First-principles data

TiN(111) slab with NH groups filling all the positions that would continue the N sublattice, Mo(CO)6 adsorbed, 0.93 nm² of surface per supercell by RPBE//r²SCAN+rVV10 (remark: not checked against measurements) → adsorption energy of the intact molecule, negative when bound 0.22 eV
monoclinic (P21/c) Hf0.5Zr0.5O2 with Ge on 6.25% of the cation sites, clamped to the polar phase's (111) plane at -1% biaxial strain, in its own lowest orientation, one quasi-random Hf15Zr15Ge2O64 cell by r²SCAN+rVV10 (remark: the monoclinic phase is strongly distorted) → V/N_cation 34.62 Å3, average biaxial film stress σf (compressive negative) 0.9 GPa
amorphous Ta2O5 with 4.7 OH/nm², reaction AcOH → OAc* + H* (by O-H scission; AcOH = acetic acid), supercell area 1.27 nm², p_gas = 10 Pa by transition-state theory on ωB97M-V//r²SCAN+rVV10 (remark: r2SCAN+rVV10 missed its lab check on sticking probabilities; one patch of a glass that a learned potential made; the slab has a lower form; with estimated vibrations) → log10 of the forward rate constant from the adsorbed state (s⁻¹) at 250 °C 8.4
Mo in place of one Cu atom 3.6 Å below the Cu(100) surface by BEEF-vdW on rescaled rev-vdW-DF2 geometries (remark: the same calculation in rev-vdW-DF2 missed its lab check on pure metals) → substitutional energy of Mo at the Cu site (μ_Mo and μ_Cu from the pure solids) 1.83 eV, E_segr from a like site at 5.4 Å depth to this site (negative if exothermic) 0.09 eV
amorphous In-Ga-Zn oxide (In:Ga:Zn = 3:1:1), In atom (neighbours O at 2.09, 2.11, 2.15 and 2.21 Å; nearest metal In at 3.15 Å; 2.01 Å from the defect) with the most spin in its sphere at an O vacancy holding one H (charge 0; as H on metal; the missing O was bonded to 2 In, 1 Ga and 1 Zn; nearest metals In at 2.0 Å, In at 2.1 Å, In at 2.5 Å, Zn at 2.6 Å and Ga at 3.2 Å) by HSE06 on r²SCAN geometries (remark: not checked against measurements; a learned potential made the glass; this method's Ga and In couplings were 30 to 70% too small in two measured radicals; the isotropic part lacks core polarization; this form is never the stable one in HSE06) → ¹¹⁵In Fermi contact hyperfine coupling 2507 MHz, ¹¹⁵In hyperfine interaction along the principal axis of weakest coupling 2433 MHz, principal ¹¹⁵In hyperfine coupling constant of intermediate magnitude 2436 MHz, largest-magnitude principal value of the ¹¹⁵In hyperfine tensor 2652 MHz
amorphous In-Ga-Zn oxide (In:Ga:Zn = 2:1:1), O atom (bonded to 3 In; 1.88 Å from the defect) at interstitial H (charge -1; as a hydroxyl; nearest metals In at 2.5 Å, Zn at 2.6 Å, Ga at 2.6 Å, In at 2.6 Å and In at 3.0 Å) by LAK on r²SCAN geometries (remark: such values missed their lab check; a learned potential made the glass; it may ionize in a larger cell; metals trap two of the electrons, and in HSE06 such forms are almost never as stable as charge +1; includes a lasting rearrangement of the glass) → C_Q(¹⁷O) 4.38 MHz
gas-phase reaction Ti(C5Me5)(OiPr)3 → Ti(C5Me5)(OiPr)2 + OiPr by a collision-limit estimate on PBE0-D3(BJ) (remark: not checked against measurements) → upper-limit estimate of log10(k∞ / s⁻¹) at T = 200 °C -18.1, upper-limit estimate of log10(k∞ / s⁻¹) at T = 300 °C -11.2, upper-limit estimate of log10(k∞ / s⁻¹) at T = 400 °C -6.4
low-density non-crystalline InGaZnO4 (mass density 5.24 g/cm³), O atom (of those within 4 Å) whose 1s level changes most at an O vacancy (charge +2) by HSE06 ΔSCF on r²SCAN geometries (remark: not checked against measurements; a learned potential made the glass; without the cell's charged background, about 0.2 eV higher per unit of positive charge; some sites aren't minima in HSE06; most sites include a lasting rearrangement of the glass) → O 1s core-level binding energy shift relative to the O average in the defect-free film, averaged over the 3 sites bonded to 2 In and 2 Zn 0.03 eV, mean O 1s binding energy of the 5 sites bound to 1 In, 1 Ga and 1 Zn minus that of all O atoms in the defect-free film 0.66 eV
H-transfer step from adsorbed BH2Cl to the Rh(111) surface, BH2Cl* → BHCl* + H* by rev-vdW-DF2 (remark: this method missed its lab check; no saddle was found on the path; further bonds break past the saddle; the top lies below the separated reactants or products) → peak energy of the proposed reaction pathway with respect to the adsorbed reactant 0.01 eV, Ea,app along the proposed path (gas-phase reactant as reference) -2.27 eV
HfO2 (polar orthorhombic Pca2₁) doped with Y on 12.5% of the cation sublattice and charge-balanced by vacancies on 3.12% of O sites, (111) film, +2% biaxial strain, Hf28Y4O62 SQS cell, single domain, axis 1 = long axis, axis 3 ∥ P (fluorite reference) by DFT-PBEsol (remark: not checked against measurements) → elastic constant C11 260 GPa, elastic constant C22 353 GPa, elastic constant C33 360 GPa, elastic constant C23 115 GPa, elastic constant C13 79 GPa, elastic constant C12 106 GPa
Ta-doped SnO2 (P42/mnm, 6.25% of Sn sites substituted, 1.7×10²¹ cm⁻³), neutral dopants in a periodic supercell, undoped r2SCAN lattice parameters, without SOC by DFT (r2SCAN) (remark: not checked against measurements) → Fermi energy measured from the bottom of the conduction band for rigid filling of the undoped host bands with as many electrons 1.580 eV, DOS(EF) of the pristine host under equivalent rigid-band electron doping 2.3e+21 per eV per cm³
gas-phase dissociation EtCOOH → CH3CHC(O)OH + H, parent molecule: propionic acid by B2GP-PLYP-D3(BJ)//ωB97X-D3(BJ) (remark: not checked against measurements) → bond dissociation energy D_0 3.87 eV
elementary step NH2(ads) + O(ads) → NH(ads) + OH(ads) on tetragonal WSi2(112) with Si termination by rev-vdW-DF2 → dTS(N-H), breaking bond 1.24 Å, length of the forming H-O bond in the transition state 1.36 Å, magnitude of the imaginary frequency at the transition state in the rigid-slab approximation 1129 cm^-1, total net Bader charge of the adsorbed species in the TS geometry -2.04 e, zero-point energy contribution to the forward activation barrier -0.09 eV
a-InGaZnO (In:Ga:Zn = 1:1:4), O atom (bonded to 4 Zn; 2.97 Å from the defect) at interstitial H (charge -1; as H on metal; nearest metals Zn at 1.6 Å, Zn at 2.0 Å, Zn at 2.5 Å, Zn at 2.7 Å and Zn at 3.1 Å) by DFT (r2SCAN) (remark: such values missed their lab check; a learned potential made the glass; usually not the lowest form at this charge) → C_Q(¹⁷O) -1.66 MHz, quadrupole asymmetry parameter η 0.75
dissociative (e,2e) reaction of gas-phase MoO2I2 leading to neutral MoO2I and the I⁺ ion by CCSD(T)//ωB97X-D3(BJ) (remark: not checked against measurements; some of this molecule's thresholds have a large triples correction; includes a large, rough spin-orbit shift) → thermochemical reaction threshold ΔE(0 K) 13.12 eV
gas-phase reaction Ta(NtBu)(NEt2)3 + NH3 → Ta(NtBu)(NH2)(NEt2)2 + HNEt2 by transition-state theory on PBE0-D3(BJ) (remark: not checked against measurements; the barrier from the reactants' complex may be much higher) → log10 of the pseudo-first-order rate coefficient (s⁻¹) at 200 °C under 100 Pa of the co-reactant -2.3, log10 of the pseudo-first-order rate coefficient (s⁻¹) at 300 °C under 100 Pa of the co-reactant -1.6, log10 of the pseudo-first-order rate coefficient (s⁻¹) at 400 °C under 100 Pa of the co-reactant -1.1
otherwise clean silicon (001) surface with 2×1 periodicity and a single carbon atom immediately below the reaction site, reaction SiH2Cl* → SiH2* + Cl* (decomposition of an adsorbed fragment; the group's Cl moves to a surface Si atom that is two bonds from its site, and its Si atom bonds to a surface Si atom that is two bonds from its site) at the two atoms of one dimer (Si-SiH2Cl and Si-Cl), slab model with a 2.36 nm² lateral cell by rev-vdW-DF2//r²SCAN+rVV10 (remark: r2SCAN+rVV10 missed its lab check on barriers; a state with two lone dangling bonds may have a lower, spin-polarized form; other bonds change too) → E_act 0.84 eV, reverse activation energy 0.55 eV
clean Ru(0001), hexanethiol adsorbed, 1.01 nm² of surface per supercell by r²SCAN+rVV10 → shortest S–Ru distance between the molecule and the surface (S in the molecule, Ru in the surface) 2.30 Å, Q_Bader(adsorbate) -0.03 e
CH3CHCH2 adsorbed on Co/Si-terminated CoSi2(110) by detailed balance with unit sticking on rev-vdW-DF2 (remark: this method missed its lab check on binding energies) → log10 k_des (s⁻¹) at 200 °C 4.1, log10 k_des (s⁻¹) at 300 °C 6.5, log10 k_des (s⁻¹) at 400 °C 8.1
amorphous In-Zn-O with In:Zn = 1:3, Zn atom (neighbours O at 1.88, 1.90 and 2.39 Å; H at 1.75 Å; nearest metal Zn at 2.70 Å; 1.75 Å from the defect) at an O vacancy holding one H (charge +1; as H on metal; the missing O was bonded to 2 In and 2 Zn; nearest metals In at 2.1 Å, Zn at 2.2 Å, In at 2.5 Å, Zn at 2.7 Å and Zn at 2.7 Å) by HSE06 ΔSCF on r²SCAN geometries (remark: not checked against measurements; a learned potential made the glass; without the cell's charged background, about 0.2 eV higher per unit of positive charge) → Zn 2p binding energy relative to the average for zinc in the defect-free film 1.07 eV
clean Mo(110), surface Mo atom (bonded to 10 Mo, and to C and O of the adsorbate; 0.1 Å above the adsorbate-free surface's top heavy atom) beside intact adsorbed tBuCOOH, adsorbate coverage of 0.89 per nm² by r²SCAN on r²SCAN+rVV10 geometries → ground-state QTAIM charge of Mo 0.29 e, q_Bader(Mo) with the core hole (hole charge included) -0.16 e
(0001)-oriented α-Al2O3 with a bare surface, band of the antisymmetric deformation of CH3 bonded to Si (mixed with the antisymmetric deformation of CH3 bonded to N; 6 modes per cell) at the reacting site after the step SiMe3(NMe2) → SiMe3* + NMe2*, computational cell 1.4 nm² in area by rev-vdW-DF2 (remark: not checked against measurements; the product may have lower forms) → IR intensity per cell with the field normal to the surface 11 km/mol
NaCl-type InTe, r²SCAN geometry by LAK (remark: without dispersion, so weakly bound layers or chains may lie too far apart) → resistivity–mean free path product, constant-λ approximation 12.3 ×10⁻¹⁶ Ω m²
the gas-phase dissociation AlH(NMe2)⁺ → AlH⁺ + NMe2 by ωB97M-V//ωB97X-D3(BJ) (remark: not checked against measurements) → dissociation energy D_0 3.98 eV
W5Si3 in #140, off-center O_Si, the 8h Si site by RPBE (remark: not checked against measurements) → relative formation energy of O (most stable site = 0) under extreme W-rich conditions, at which a native defect forms at no energy cost 0.37 eV, relative formation energy of O (most stable site = 0) under extreme Si-rich conditions, at which a native defect forms at no energy cost 1.57 eV, ΔEf relative to the most stable O site (midpoint chemical potentials) 0.87 eV
low quartz (SiO2), oxygen–oxygen defect pair (O_i–O_i), most stable geometry for each charge state by hybrid DFT (HSE06) (remark: the supercell may bias an open shell's anisotropy; not checked against measurements) → slope of defect formation energy vs. (001) biaxial tensile strain, charge state -1, Fermi level at VBM -167 meV/%, dE_f/dε for uniaxial stress ∥ [100] (ε > 0 in tension, q = -1, EF = E_VBM, min. over orientations) -110 meV/%, maximum strain derivative of the defect formation energy over orientations, uniaxial tension along [100], charge state -1, Fermi level at the VBM -60 meV/%
a-InGaZnO (In:Ga:Zn = 1:3:2), O atom (bonded to 1 In and 2 Ga; 2.65 Å from the defect) at an O vacancy holding two H (charge 0; as two H on metals; the missing O was bonded to 2 Ga and 1 Zn; nearest metals Ga at 1.7 Å, Zn at 2.0 Å, Ga at 2.0 Å, Ga at 3.1 Å and In at 3.4 Å) by DFT (r2SCAN) (remark: such values missed their lab check; a learned potential made the glass) → C_Q(¹⁷O) 5.35 MHz, quadrupole asymmetry parameter η 0.64
rocksalt MgO, biaxially strained (111) film, ε = +1%, space group R-3m, pseudo-cubic frame with a ≤ b ≤ c by DFT-PBEsol (remark: not checked against measurements) → lattice parameter a 4.234 Å, b-axis lattice constant 4.234 Å, lattice parameter c 4.234 Å, V_cell/Z 18.97 Å3, maximum deviation from 90° of the angles between lattice vectors 0.5 °
rutile TiO2 with 2 Al for Ti and 1 O vacancy in 16 formula units, lowest arrangement found, (101) film strained 50% of the way to the lattice of RuO2, space group P1 by r²SCAN+rVV10 (remark: not checked against measurements; the rutile cell can't hold a distortion that may lower it; for one orientation of the dopants) → strain-induced energy change ΔE from the zero-stress state 2.2 meV per formula unit, mean biaxial stress (negative if compressive) -1.7 GPa, in-plane misfit strain from the basal lattice constant (tensile positive) -1.12 %, film in-plane strain set through cell parameter c (positive in tension) 2.81 %
cyclo[CH2CH2CHCHCH]* dissociation to CpH* and H* over Al/Sc-terminated Al3Sc(111) by rev-vdW-DF2 → dTS(C-H), breaking bond 1.59 Å, magnitude of the imaginary frequency at the transition state in the rigid-slab approximation 842 cm^-1, total net Bader charge of the adsorbed species in the TS geometry -1.62 e, zero-point energy contribution to the forward activation barrier -0.18 eV
monoclinic HfO2(010) sandwiched between TiN(001) electrodes with an excess of 3.7 O atoms/nm², O atom (bonded to 2 Ti at 1.80 to 2.65 Å and 1 Hf at 1.96 Å; bonded to the added Ti; 1.8 Å into the monoclinic HfO2(010) from the electrode's outer plane) at Ti on Hf's site (3.2 Å into the monoclinic HfO2(010) from the electrode's outer plane) in a stack by LAK ΔSCF on r²SCAN geometries (remark: atoms' shifts narrowly missed their lab check; one small model of the interface) → O 1s BE shift vs. the same atom without the defect -0.57 eV
amorphous In-Ga-Zn oxide (In:Ga:Zn = 1:2:1), O atom (bonded to 2 Ga and 1 Zn; to 1 In, 2 Ga and 1 Zn without the defect; 3.70 Å from the defect) at an O vacancy holding one H (charge -1; as H on metal; the missing O was bonded to 1 In, 1 Ga and 1 Zn; nearest metals In at 2.0 Å, Zn at 2.1 Å, Ga at 2.6 Å, Ga at 3.2 Å and Zn at 3.5 Å) by DFT (r2SCAN) (remark: not checked against measurements; a learned potential made the glass; metals trap two of the electrons, and in HSE06 such forms are almost never as stable as charge +1; includes a lasting rearrangement of the glass; without the cell's charged background, about 0.2 eV higher per unit of positive charge; with the core hole its sign may differ) → initial-state O 1s core-level shift (CLS) from the mean O binding energy in the defect-free film -0.08 eV, initial-state O 1s core-level binding energy shift relative to the same atom in the defect-free structure 0.01 eV